[OFR2] NbZn₂Al (P4/mmm, no. 123), neutral N at an interstitial site, 32-atom cell, from the pure elements (remark: doubtful: it includes the strain energy of another functional's geometry): defect formation energy = 0.60 eV
[HSE06] ReOF₂, neutral missing O atom in a sheet, 32-atom cell, from the pure elements (remark: doubtful: it includes the strain energy of another functional's geometry): defect formation energy = 3.17 eV
[r2SCAN] BaPt₃ (C2/m, no. 12), neutral missing Pt atom (site 3 of 3), 36-atom cell, Pt-rich: defect formation energy = 1.63 eV
[HSE06] CaAg₂Si₂ (I4/mmm, no. 139), neutral missing Ca atom, 25-atom cell, from the pure elements (remark: doubtful: it includes the strain energy of another functional's geometry): defect formation energy = 3.91 eV